First-principles data

stannite copper magnesium tin sulfide / AMSET without the carriers' screening of phonons (r²SCAN's bands fitted to HSE06's, with spin-orbit coupling) / mobility of electrons at 600 K by AMSET 125 cm²/(V s) / peak power factor with electrons at 600 K by AMSET 6.1 μW/(cm K²) / Seebeck coefficient with 10¹⁹ electrons per cm³ at 600 K by AMSET -206 μV/K / peak figure of merit with electrons at 600 K for an assumed lattice 0.30 / mobility of electrons at 600 K by AMSET along the second-best axis 118 cm²/(V s) / rate at which polar phonons scatter electrons in the pure crystal at 600 K 49.5 per ps